{"compound": "Lu2ZnIn", "space_group": "P4/mmm", "method": "rVV10", "density of states within about 0.4 eV of the Fermi level [states/eV per atom]": 0.629}
{"compound": "Ba3InO", "space_group": "Pm-3m, cubic", "method": "HSE06", "density of states within about 0.4 eV of the Fermi level [states/eV per atom]": 0.699}
{"compound": "MnCoRuSn", "space_group": "Pmmm, orthorhombic", "method": "HSE06", "density of states within about 0.4 eV of the Fermi level [states/eV per atom]": 0.413, "spin polarisation near the Fermi level [%]": -23.04, "highest zone-centre vibration of the computed cell [cm⁻¹]": 255.9, "largest spin moment on one atom [μB]": 4.194, "energy of mixing from MnCo2Sn and MnRu2Sn in the P4/mmm structure [meV/atom]": -14.96}
{"compound": "KHg2BSe2S2", "space_group": "Pmn2_1, orthorhombic", "method": "PBEsol", "remark": "doubtful", "density of states within about 0.4 eV of the Fermi level [states/eV per atom]": 0.114}
{"compound": "Fe4CoNiB4", "space_group": "C2/m, monoclinic", "method": "PBEsol+SOC", "density of states within about 0.4 eV of the Fermi level [states/eV per atom]": 0.946, "largest spin moment on one atom [μB]": 1.622, "largest orbital moment on one atom, in size [μB]": 0.085}
{"compound": "CoGe2 (cobalt digermanide)", "space_group": "I4/mcm, tetragonal", "method": "r2SCAN", "density of states within about 0.4 eV of the Fermi level [states/eV per atom]": 0.421, "Drude plasma energy (mean over directions) [eV]": 4.913, "Drude plasma energy (in the basal plane) [eV]": 5.278, "Drude plasma energy (along c) [eV]": 4.087, "resistivity times mean free path, ρλ (mean over directions) [10⁻¹⁶ Ω m²]": 12.67, "resistivity times mean free path, ρλ (in the basal plane) [10⁻¹⁶ Ω m²]": 11.19}
{"compound": "indium(II) telluride-II", "method": "r2SCAN", "density of states within about 0.4 eV of the Fermi level [states/eV per atom]": 0.404}
{"compound": "Ir2Co4AlGa5", "space_group": "I4/mmm, tetragonal", "method": "optB86b-vdW", "density of states within about 0.4 eV of the Fermi level [states/eV per atom]": 0.467, "spin polarisation near the Fermi level [%]": 11.17, "largest spin moment on one atom [μB]": 0.279}
{"compound": "Y4Ti4Pb3Ge", "space_group": "I4mm, tetragonal", "method": "LDA", "density of states within about 0.4 eV of the Fermi level [states/eV per atom]": 1.148, "largest spin moment on one atom [μB]": 0.000}
{"compound": "Sr2Co6AlGa3", "space_group": "P-6m2, hexagonal", "method": "vdW-DF", "density of states within about 0.4 eV of the Fermi level [states/eV per atom]": 1.197, "spin polarisation near the Fermi level [%]": -54.94, "largest spin moment on one atom [μB]": 0.747}
{"compound": "Nb2InC (niobium indium carbide)", "space_group": "R3m, rhombohedral", "method": "HSE06", "density of states within about 0.4 eV of the Fermi level [states/eV per atom]": 0.321}
{"compound": "SrAg2PbGe", "space_group": "C2, monoclinic", "method": "vdW-DF3-opt2", "density of states within about 0.4 eV of the Fermi level [states/eV per atom]": 0.328}
{"compound": "Zr3V3Au2", "space_group": "R32, rhombohedral", "method": "SCAN+rVV10", "density of states within about 0.4 eV of the Fermi level [states/eV per atom]": 0.895}
{"compound": "InGaSb2P4", "space_group": "Amm2, orthorhombic", "method": "PBEsol", "density of states within about 0.4 eV of the Fermi level [states/eV per atom]": 0.316, "highest zone-centre vibration of the computed cell [cm⁻¹]": 269.2}
{"compound": "Ca2CoPt3", "space_group": "C2/m, monoclinic", "method": "PBEsol", "density of states within about 0.4 eV of the Fermi level [states/eV per atom]": 0.785, "shear modulus (Hill average) [GPa]": 66.10, "Young's modulus (Hill average) [GPa]": 170.7, "largest spin moment on one atom [μB]": 1.387, "Poisson's ratio (Hill average)": 0.291, "longitudinal speed of sound in a polycrystal [km/s]": 4.408}
{"compound": "IrGe", "space_group": "P63/mmc", "method": "r2SCAN", "density of states within about 0.4 eV of the Fermi level [states/eV per atom]": 0.361, "highest zone-centre vibration of the computed cell [cm⁻¹]": 226.4}
{"compound": "Ba2Pd2Ag", "space_group": "C2/m, monoclinic", "method": "r2SCAN", "density of states within about 0.4 eV of the Fermi level [states/eV per atom]": 0.449, "highest zone-centre vibration of the computed cell [cm⁻¹]": 134.6}
{"compound": "BaZnIn", "space_group": "C2/m, monoclinic", "method": "PBEsol", "density of states within about 0.4 eV of the Fermi level [states/eV per atom]": 0.665}
{"compound": "Ta3AlC2 MAX phase", "system": "+1% uniaxial strain along [0001]", "method": "LDA", "density of states within about 0.4 eV of the Fermi level [states/eV per atom]": 0.190}
{"compound": "YRhNi2", "space_group": "C2/m, monoclinic", "method": "HSE12", "remark": "doubtful: it relaxed to a cell whose proportions differ from the given one's by over 8%", "density of states within about 0.4 eV of the Fermi level [states/eV per atom]": 0.233, "spin polarisation near the Fermi level [%]": -28.81, "largest spin moment on one atom [μB]": 0.860}
{"compound": "NbMoVCrC2", "space_group": "P4mm, tetragonal", "method": "r2SCAN", "density of states within about 0.4 eV of the Fermi level [states/eV per atom]": 0.571, "highest zone-centre vibration of the computed cell [cm⁻¹]": 699.0, "energy of mixing from NbMoCr2C2 and NbMoV2C2 in the P4mm structure [meV/atom]": -28.25}
{"compound": "SnGe7C4", "space_group": "P3m1, trigonal", "method": "LAK", "density of states within about 0.4 eV of the Fermi level [states/eV per atom]": 0.128}
{"compound": "Ca3MgAg5La3", "space_group": "Imm2", "method": "HISS", "density of states within about 0.4 eV of the Fermi level [states/eV per atom]": 0.644, "energy of mixing from CaMg2La and CaAg2La in the Fm-3m structure [meV/atom]": 12.09}
{"compound": "LaPtSi3", "space_group": "Fmm2, orthorhombic", "method": "SOGGA", "density of states within about 0.4 eV of the Fermi level [states/eV per atom]": 0.306}
{"compound": "fluorite-type CoSi2", "space_group": "Fm-3m", "method": "AM05", "density of states within about 0.4 eV of the Fermi level [states/eV per atom]": 0.320}
{"compound": "ZrPd8", "space_group": "I4/mmm, tetragonal", "method": "LDA", "density of states within about 0.4 eV of the Fermi level [states/eV per atom]": 0.908}
{"compound": "Ti3MoCo2", "space_group": "P4/mmm, tetragonal", "method": "PBEsol", "density of states within about 0.4 eV of the Fermi level [states/eV per atom]": 0.931, "highest zone-centre vibration of the computed cell [cm⁻¹]": 324.6}
{"compound": "Mo2SnPb3", "space_group": "Fmm2", "method": "r2SCAN+SOC", "density of states within about 0.4 eV of the Fermi level [states/eV per atom]": 0.526, "energy of mixing from MoSn2 and MoPb2 in the I4/mcm structure [meV/atom]": 11.11}
{"compound": "Y2HfZrSb2", "space_group": "Immm, orthorhombic", "method": "HSE12s", "density of states within about 0.4 eV of the Fermi level [states/eV per atom]": 0.804, "energy of mixing from YZrSb and YHfSb in the I4/mmm structure [meV/atom]": -2.668}
{"compound": "Sr10MgCd", "space_group": "I4/mmm, tetragonal", "method": "HSE06", "density of states within about 0.4 eV of the Fermi level [states/eV per atom]": 0.940}
{"compound": "Na2Pd3", "space_group": "C2/m, monoclinic", "method": "SOGGA", "density of states within about 0.4 eV of the Fermi level [states/eV per atom]": 0.764}
{"compound": "Ti7VC4", "space_group": "R3m, rhombohedral", "method": "r2SCAN", "density of states within about 0.4 eV of the Fermi level [states/eV per atom]": 0.590}